Simulation summary

crystal	symmetry	system	functional	remark	result
bare Ru(0001)	-	band of the umbrella of CH3 bonded to Ru and Si (2 modes per cell) at the reacting site after the step SiHMe3 → SiMe3* + H*, 1.0 nm² cell	DFT-PBEsol	not checked against measurements; the product may have lower forms	infrared intensity (per cell, field normal to the surface) 5.7 km/mol
bare Ir(111)	-	band of the symmetric Ir-O stretch of O bonded to three Ir (one mode per cell) at the reacting site after the step OH* → O* + H* (earlier: OH is adsorbed alone), 1.0 nm² cell	r²SCAN+rVV10	such values missed their lab check in r2SCAN+rVV10; the product may have lower forms	harmonic wavenumber 534 cm-1; harmonic wavenumber with D in place of H 534 cm-1
bixbyite In2O3	Ia-3	Si on In's site next to interstitial O, charge +1, C1 symmetry, atom: the defect's Si, with 5 O as neighbours	DFT-r2SCAN	-	on-site force constant (stiffest axis, with all other atoms held) 36.4 eV/Å²; on-site force constant (middle axis, with all other atoms held) 28.4 eV/Å²; on-site force constant (softest axis, with all other atoms held) 18.6 eV/Å²
hexagonal lanthanum sesquioxide	No. 164	Zr_{La}–Y_{La} center, charge 0, spin 1/2, about Cs symmetry, nucleus: Zr with 5 O at 2.06 to 2.13 Å, part of the defect and with the most spin	r²SCAN on HSE06 geometries	this charge is never the stable one; the isotropic part lacks core polarization; in a test radical the isotropic part was over 25% off the all-electron value	axial ⁹¹Zr hyperfine coupling b (A∥ = a + 2b) -6.47 MHz
isolated slab with 6 metal-atom layers built from bulk P21/c HfO₂ in the (001) orientation	-	2×1 cell, bare, 2 Lu_Hf + 1 V_O per 53 Å² cell, dopants in the second cation layer	r²SCAN+rVV10	not checked against measurements; includes a move of the O vacancy to the surface	mean change on doping in the bond vectors of cation layer 1 (counted from the face near the dopants) 0.67 Å; mean change on doping in the bond vectors of cation layer 2 (counted from the face near the dopants) 0.21 Å; mean change on doping in the bond vectors of cation layer 3 (counted from the face near the dopants) 0.09 Å; mean change on doping in the bond vectors of cation layer 4 (counted from the face near the dopants) 0.03 Å; mean change on doping in the bond vectors of cation layer 5 (counted from the face near the dopants) 0.02 Å; mean change on doping in the bond vectors of cation layer 6 (counted from the face near the dopants) 0.01 Å
perovskite SrHfO3 with 2 Na for Sr and 1 O vacancy in 8 formula units	-	lowest arrangement found, stress-free, space group Pm, pseudocubic axes a ≤ b ≤ c, single domain at 0 K and fixed strain	DFT-PBEsol	the same calculation in r2SCAN+rVV10 missed its lab check	lowest principal static permittivity 23.8; middle principal static permittivity 29.2; highest principal static permittivity 30.5
α-cristobalite SiO₂(101) surface with 4.9 single silanol groups per nm²	-	Mn atom (in C3MnO3; bonded to 3 C, and to 2 O of the surface) of the adsorbed product of the step O-H* + Mn(MeCp)(CO)3 → O-Mn(CO)3* + MeCpH, surface coverage 0.61 nm⁻²	r²SCAN+rVV10	the product may have lower forms	shortest bond length Mn-C 1.75 Å; longest bond length Mn-C 1.77 Å; shortest bond length Mn-O (to the surface) 1.82 Å; longest bond length Mn-O (to the surface) 2.35 Å; height above the adsorbate-free surface's top heavy atom 1.0 Å
V_As + S near the Al₂O₃/In₀.₅Ga₀.₅As(001) interface with cation termination	-	distance into In₀.₅Ga₀.₅As from interface 1: 2.0 Å (upper cation-terminated (001) face of In₀.₅Ga₀.₅As, Al₂O₃ overlayer)	DFT-HSE06	one site in one model; one charge is only metastable; this method missed its lab check	transition level above valence band of In0.5Ga0.5As (+1/0) 1.41 eV; transition level above valence band of In0.5Ga0.5As (+1/-1) 1.30 eV; transition level above valence band of In0.5Ga0.5As (0/-1) 1.19 eV
glassy Zr₂Al₂O₇	-	reaction Zr-O + HBr → Zr-Br + H-O of one molecule with one Zr-O bond, attack at the Zr of one ZrO7 unit, on a typical 2.11 Å bond whose leaving O is linked to 1 Al and 2 Zr at 107° and 115° to it	r²SCAN+rVV10	a learned potential made the glass	calculated gap of the cell at Γ (before the molecule comes) 4.29 eV
gas-phase dissociative electron attachment e⁻ + YPhCl2 → YCl2⁻ + Ph	-	-	ωB97M-V//ωB97X-D3(BJ)	not checked against measurements	thermochemical threshold energy at 0 K 1.91 eV
first intermediate in the aqueous cleavage of the Si-Si bond of SiH(NH2)2-SiH3 (a cluster model of silicon-rich nitride) by water	-	3 further explicit waters, in pure water, associative path; at this point: adduct	B3LYP-D4/C-PCM	-	Si-Si distance (bond to the leaving group) 2.360 Å; Si-O distance (new bond) 1.750 Å; angle between the new bond and the bond to the leaving group 99 degrees
monoclinic hafnium(IV) oxide	-	Liᵢ–Y_{Hf} center, charge -1, spin 1/2, about C1 symmetry, nucleus: Hf with 7 O at 2.06 to 2.27 Å and 1 Li at 2.44 Å, with the most spin	r²SCAN on HSE06 geometries	hardly checked against measurements for such a metal; this charge is never the stable one; the orbital term is left out, and may be large; the isotropic part lacks core polarization	isotropic ¹⁷⁷Hf hyperfine coupling a -4.67 MHz; axial ¹⁷⁷Hf hyperfine coupling b (A∥ = a + 2b) 6.17 MHz